Ba2Pd5Sn4 (Fmmm, no. 69) was studied in r2SCAN meta-GGA, where its enthalpy of formation equals -0.67 eV/atom.